DD-PBE0 on HSE06 geometries run on B4 zinc oxide, pair made of a copper dopant on a zinc site and an indium dopant on a zinc site, charge +1, spin 1/2, about C1 symmetry, nucleus: O with 1 Cu at 1.91 Å and 3 Zn at 1.95 to 2.01 Å, 1.91 Å from the atom with the most spin (remark: the sign means little, as η is near 1) finished: quadrupole coupling eQVzz/h of ¹⁷O = -0.84 MHz
r²SCAN on HSE06 geometries run on HfZrO4 in Pc, W on Hf's site next to a vacancy of O, polar orthorhombic phase, Hf and Zr in alternate (001) planes, charge -1, spin 1/2, on the O site with 1 Hf and 2 Zr at a mean 2.11 Å, about C1 symmetry, nucleus: O with 2 Zr at 2.10 to 2.17 Å, 1 Hf at 2.18 Å and 1 W at 2.28 Å, 2.28 Å from the atom with the most spin (remark: this charge is never the stable one; the ground state is unsure) finished: quadrupole coupling eQVzz/h of ¹⁷O = -2.25 MHz, net spin on the atom (in its Voronoi cell) = 0.029 electrons
DD-PBE0 on HSE06 geometries run on monoclinic hafnium oxide, pair made of a strontium dopant on a hafnium site and a tantalum dopant on a hafnium site, charge -2, spin 1/2, about C1 symmetry, nucleus: O with 1 Hf at 1.98 Å, 1 Ta at 2.00 Å and 1 Sr at 2.43 Å, 2.0 Å from the atom with the most spin (remark: the sign means little, as η is near 1) finished: quadrupole coupling eQVzz/h of ¹⁷O = -2.06 MHz
HSE06 run on monoclinic gallium oxide, potassium dopant on a gallium site, charge +1, spin 3/2, on the Ga site with 4 O at a mean 1.84 Å, about C1 symmetry, nucleus: O with 2 Ga at 1.86 to 1.88 Å and 1 K at 2.31 Å, 3.84 Å from the atom with the most spin (remark: a lower, rearranged state exists; the sign means little, as η is near 1) finished: quadrupole coupling eQVzz/h of ¹⁷O = 11.0 MHz, field-gradient asymmetry η = 0.97
PBEsol on HSE06 geometries run on monoclinic zirconia in P21/c, pair made of a titanium dopant on a zirconium site and interstitial oxygen, charge +1, spin 1/2, about C1 symmetry, nucleus: O with 1 O at 1.35 Å and 3 Zr at 2.20 to 2.78 Å, part of the defect and with the most spin (remark: the sign means little, as η is near 1) finished: quadrupole coupling eQVzz/h of ¹⁷O = 12.1 MHz
r²SCAN on HSE06 geometries run on rutile titanium dioxide, silver dopant on a titanium site, charge -2, spin 1/2, about C2h symmetry, nucleus: O with 2 Ti at 1.87 to 1.92 Å and 1 Ag at 2.10 Å, 2.1 Å from the atom with the most spin, mean of 2 alike finished: quadrupole coupling eQVzz/h of ¹⁷O = -3.77 MHz, net spin on the atom (in its Voronoi cell) = 0.142 electrons
r²SCAN on HSE06 geometries run on cubic Y2O3 in Ia-3, N on O's site next to a vacancy of Y, charge -3, spin 1/2, on the Y site with 6 O at a mean 2.28 Å, about C1 symmetry, nucleus: O with 3 Y at 2.13 to 2.23 Å, 3.25 Å from the atom with the most spin finished: quadrupole coupling eQVzz/h of ¹⁷O = -1.36 MHz, net spin on the atom (in its Voronoi cell) = 0.015 electrons
PBEsol on HSE06 geometries run on zircon-type hafnium silicate, pair made of a boron dopant on a silicon site and a nitrogen dopant on an oxygen site, charge -1, spin 1/2, about Cs symmetry, nucleus: O with 1 Si at 1.62 Å and 2 Hf at 2.11 to 2.25 Å, 2.88 Å from the atom with the most spin, mean of 2 alike (remark: the sign means little, as η is near 1) finished: quadrupole coupling eQVzz/h of ¹⁷O = 2.28 MHz
r²SCAN on HSE06 geometries run on alpha-alumina, pair made of a magnesium dopant on an aluminum site and a nitrogen dopant on an oxygen site, charge +1, spin 1/2, about C1 symmetry, nucleus: O with 4 Al at 1.84 to 2.01 Å, 2.59 Å from the atom with the most spin finished: quadrupole coupling eQVzz/h of ¹⁷O = 2.06 MHz, net spin on the atom (in its Voronoi cell) = 0.044 electrons
r²SCAN on HSE06 geometries run on low quartz (silica), technetium dopant on a silicon site, charge 0, spin 1/2, about C2 symmetry, nucleus: O with 2 Si at 1.61 to 1.62 Å, 3.44 Å from the atom with the most spin, mean of 2 alike (remark: the ground state is unsure) finished: quadrupole coupling eQVzz/h of ¹⁷O = -5.10 MHz, net spin on the atom (in its Voronoi cell) = 0.000 electrons
r²SCAN on HSE06 geometries run on MgO in Fm-3m, B on Mg's site next to Sc on Mg's site, charge +1, spin 1/2, about Cs symmetry, nucleus: O with 6 Mg at 2.09 to 2.12 Å, 2.99 Å from the atom with the most spin finished: quadrupole coupling eQVzz/h of ¹⁷O = 0.47 MHz, net spin on the atom (in its Voronoi cell) = 0.002 electrons
r²SCAN on HSE06 geometries run on rutile SnO2 in P42/mnm, Mo on Sn's site, charge +1, spin 1/2, about D2h symmetry, nucleus: O with 3 Sn at 2.06 Å, 3.61 Å from the atom with the most spin, mean of 4 alike finished: quadrupole coupling eQVzz/h of ¹⁷O = 6.44 MHz, net spin on the atom (in its Voronoi cell) = 0.001 electrons
r²SCAN on HSE06 geometries run on hexagonal La2O3 in P-3m1, Ge on La's site next to a vacancy of La, charge -1, spin 1/2, about C1 symmetry, nucleus: O with 1 Ge at 1.76 Å and 3 La at 2.56 to 2.95 Å, 2.66 Å from the atom with the most spin (remark: this charge is never the stable one) finished: quadrupole coupling eQVzz/h of ¹⁷O = -5.30 MHz, net spin on the atom (in its Voronoi cell) = 0.104 electrons
r²SCAN on HSE06 geometries run on zirconium silicate in I41/amd, pair made of a lanthanum dopant on a zirconium site and an oxygen-site vacancy, charge 0, spin 1/2, about Cs symmetry, nucleus: O with 1 Si at 1.63 Å and 2 Zr at 2.13 to 2.34 Å, 3.3 Å from the atom with the most spin, mean of 2 alike (remark: this charge is never the stable one; the sign means little, as η is near 1) finished: quadrupole coupling eQVzz/h of ¹⁷O = -2.77 MHz
HSE06 run on zincblende gallium phosphide in F-43m, pair made of an oxygen dopant on a phosphorus site and a silicon dopant on a gallium site, charge -1, spin 1/2, about C1 symmetry, nucleus: O with 1 Si at 1.60 Å and 1 Ga at 1.94 Å, part of the defect, 2.87 Å from the atom with the most spin (remark: this charge is never the stable one) finished: quadrupole coupling eQVzz/h of ¹⁷O = -6.25 MHz, field-gradient asymmetry η = 0.15, net spin on the atom (in its Voronoi cell) = 0.033 electrons, net s spin on the atom (in its PAW sphere) = 0.001 electrons, net p spin on the atom (in its PAW sphere) = 0.016 electrons
r²SCAN on HSE06 geometries run on alpha-quartz germanium dioxide in P3121, pair made of an aluminum dopant on a germanium site and a silicon dopant on a germanium site, charge 0, spin 1/2, about C1 symmetry, nucleus: O with 1 Al at 1.72 Å and 1 Ge at 1.72 Å, 2.68 Å from the atom with the most spin (remark: HSE06, which gave the structure, may spread the hole too far) finished: quadrupole coupling eQVzz/h of ¹⁷O = -4.80 MHz, net spin on the atom (in its Voronoi cell) = 0.172 electrons
r²SCAN on HSE06 geometries run on wurtzite aluminum nitride, pair made of an oxygen dopant on a nitrogen site and a silicon dopant on an aluminum site, charge +1, spin 1/2, about Cs symmetry, nucleus: O with 3 Al at 1.82 Å, part of the defect, 2.6 Å from the atom with the most spin (remark: this charge is never the stable one) finished: quadrupole coupling eQVzz/h of ¹⁷O = 2.99 MHz, net spin on the atom (in its Voronoi cell) = 0.156 electrons